Crystal & Space group & System & observed & Theory & Formation energy from the elements [eV per atom] \\
\hline
ordered W$_{0.5}$Mo$_{0.5}$Si$_2$ & P4/mmm & - & - & r2SCAN & -0.39 \\
Hg$_8$MoAs$_7$P$_8$ & P1 & - & - & r2SCAN & 0.11 \\
cubic spinel In$_2$ZnO$_4$ & - & - & - & r2SCAN & -1.76 \\
Cu$_2$SrGeS$_4$ & P3$_2$21 & - & - & r2SCAN & -0.95 \\
PrCo2P2 & I4/mmm & - & - & r2SCAN & -0.98 \\
InCa$_2$AsN$_4$ & P2$_1$ & - & - & HSE06 & -0.43 \\
In$_{31}$NbP$_{32}$ & P$\bar{4}$3m & - & - & r2SCAN & -0.36 \\
Ti$_{36}$Hf$_{12}$C$_{25}$ & P$\bar{3}$1m & non-spin-polarized & - & r2SCAN & -0.71 \\
Fe2Ga & Pnma & - & - & r2SCAN & -0.10 \\
MoSn$_{11}$Pb$_4$Te$_{16}$ & I4/mmm & - & - & r2SCAN+rVV10 & -0.26 \\
WLaN$_3$ & C2/c & - & - & r2SCAN & -1.19 \\
ZnNi$_{3}$B$_{4}$O$_{10}$ & P1, No. 1 & - & - & r2SCAN+U & -2.09 \\
In$_4$GeBi$_2$Te & I$\bar{4}$2m & - & - & r2SCAN+rVV10 & -0.12 \\
ZrLi$_2$TeO$_6$ & R3 & - & - & r2SCAN & -2.32 \\
BeHg$_4$Se$_5$ & I$\bar{4}$ & - & - & HSE06 & -0.42 \\
Er$_4$GeTe$_3$ & Cmmm & - & - & r2SCAN+rVV10 & -1.48 \\
Ag8Se & I4/mmm & - & - & r2SCAN & 0.00 \\
Ba$_{16}$PO$_{15}$ & Im$\bar{3}$m & - & - & r2SCAN0 & -2.58 \\
chalcopyrite GaAgS$_2$ & - & - & formation enthalpy -302.8 kJ/mol (298 K, EMF) & PBEsol & -0.52 \\
Zr2ZnGa2 & P4/mbm & - & - & r2SCAN & -0.57 \\
InY$_3$O$_6$ & Ia$\bar{3}$ & - & - & r2SCAN & -3.34 \\
ordered AgInTe$_{1.5}$S$_{0.5}$ & C2 & - & - & r2SCAN+rVV10 & -0.37 \\
Ni$_3$SrB & P6/mmm & - & - & r2SCAN & -0.06 \\
Al$_2$Ca$_6$O & C2/m & - & - & r2SCAN+rVV10 & -0.83 \\